HSE predicts that a pair made of the Ni interstitial and a substitutional Al dopant in diamond cubic Si (charge 0, spin 1/2, about Cs symmetry, nucleus: Si with 1 Ni at 2.32 Å and 4 Si at 2.35 to 2.45 Å, 2.32 Å from the atom with the most spin) has a local spin population from Voronoi analysis of 0.067 electrons, a net s-electron spin within the atom's projector augmented-wave sphere of 0.002 electrons, a l = 1 component of the spin population in the atom's PAW sphere of 0.031 electrons and a d-projected spin magnetization within the atom's PAW sphere of -0.002 electrons.
HSE predicts that Zr on Hf's site in monoclinic HfO2 (P21/c) (charge -1, spin 1/2, about C1 symmetry, nucleus: Hf with 7 O at 2.03 to 2.24 Å, 3.34 Å from the atom with the most spin) has a local spin population from Voronoi analysis of 0.048 electrons, a l = 1 component of the spin population in the atom's PAW sphere of 0.001 electrons and a d-projected spin magnetization within the atom's PAW sphere of 0.040 electrons.
DD-PBE0 on HSE06 geometries predicts that interstitial C next to interstitial N in 4H-SiC (P63mc) (4H polytype, charge 0, spin 1/2, about C1 symmetry, nucleus: Si with 4 C at 1.84 to 1.89 Å, 2.75 Å from the atom with the most spin) (remark: this charge is never the stable one) has a local spin population from Voronoi analysis of 0.039 electrons.
DD-PBE0 on HSE06 geometries gives O-site N in alpha-quartz SiO2 (charge 0, spin 1/2, about C1 symmetry, nucleus: Si with 3 O at 1.61 to 1.62 Å and 1 N at 1.70 Å, 1.7 Å from the atom with the most spin, mean of 2 alike) a local spin population from Voronoi analysis of 0.009 electrons.